We ran LDA on neutral interstitial H (H_{i}) in Al3As3InP (P3m1) (supercell size: 48 atoms, reference: pure elements) (remark: doubtful: it includes the strain energy of another functional's geometry) and found that its formation energy is 1.47 eV.